At the PBEsol level, TaHfSi$_2$ (Pmm2) (under 2.5 GPa) shows an electronic DOS in a window of about ±0.4 eV centered on the Fermi energy of 0.447 states/eV per atom.

According to rSCAN, Ga3AlN4 (P-43m) (+1% uniaxial strain along [111], other dimensions held) has a total energy per atom referenced to zero strain of 1.330 meV/atom and a σ (uniaxial, tension positive) of 4.281 GPa.

According to PBE+D3(BJ), Hg$_3$S$_2$Se (C2) (ε$_{biax}$ = +1% in the (001) plane) has a mean atomic volume of 25 Å^3/atom.

According to PBE, NbTa$_2$HfN$_4$ (P$\bar{6}$m2) has an electronic DOS in a window of about ±0.2 eV centered on the Fermi energy of 0.191 states/eV per atom.

At the SCAN level, B2 AlIr shows a mean atomic volume of 13 Å^3/atom.

At the r2SCAN+SOC level, ZnGaInO$_4$ (R3m) (ε$_{biax}$ = +0.8% in the (0001) plane) shows a computed smallest valence-to-conduction band gap at the same k-point of 1.555 eV. As measured, unstrained ZnGaInO4 (R-3m) has a band gap of 3.5 eV (single crystal).

According to r²SCAN, W$_3$Nb$_2$TaC$_5$ (Cm) has an electronic DOS in a window of about ±0.4 eV centered on the Fermi energy of 0.370 states/eV per atom.

According to vdW-DF, rutile TiO$_2$ (P4$_2$/mnm) (shear strain of +1.8% between the [110] and [001] directions) (remark: doubtful) has a conduction-band effective mass of 0.94 m_e. As measured, unstrained TiO2 (anatase, I41/amd) has an electron mass of 1 m_e (approximate).

According to PBE, Ir$_3$VB$_4$ (P6$_3$/m) has a heat of formation of -0.3 eV per atom.

At the PBEsol+D3(BJ) level, Al4Se3S (P3m1) (+1.6% biaxial strain in the (0001) plane) shows a computed smallest valence-to-conduction band gap at the same k-point of 1.862 eV.

At the MACE-MPA-0 (machine-learned potential) level, ZrHfSi$_2$O$_8$ (I$\bar{4}$m2) shows a heat of formation of -3.3 eV per atom.

At the r²SCAN level, Ti$_3$HfSi$_4$ (Pmmm) shows a mean atomic volume of 15 Å^3/atom.

According to LDA, AlGa$_3$O$_6$ (Cm) (ε$_{biax}$ = -1.5% in the (001) plane) has a mean atomic volume of 10 Å^3/atom.

According to HSE06@PBE, a sheet of Sb2SeTe2 (+0.5% biaxial strain in its plane) (remark: doubtful: the step to a band edge, which was taken from another method's bands, may not hold here) has an E$_{vac}$ − E$_{VBM}$ of 5.8 eV.

At the PBEsol level, Ti$_2$YLaO$_6$ (P4/mmm) (under 6 GPa) shows a mean atomic volume of 11 Å^3/atom.

According to vdW-DF2, a freestanding sheet of Bi$_4$S$_3$Se$_3$ has an E$_{vac}$ − E$_{VBM}$ of 6.5 eV.